Computed values

Within HSEsol, the Zr-V-Zn compound ZrVZn (space group P4/nmm) (at 2.5 GPa) is found to have a density of states within about 0.2 eV of the Fermi level of 0.669 states/eV per atom.
Within HSE12+SOC, TiGe (space group P4/mmm) is found to have a density of states within about 0.2 eV of the Fermi level of 0.357 states/eV per atom.
Within HSEsol, the nickel boride NiB2 (space group P63/mmc) is found to have a density of states within about 0.2 eV of the Fermi level of 0.294 states/eV per atom.
rocksalt SnAs (space group Fm-3m) (at 1 GPa) was studied in SCAN, where its density of states within about 0.2 eV of the Fermi level equals 0.291 states/eV per atom and its mean Fermi velocity equals 16.09 10⁵ m/s.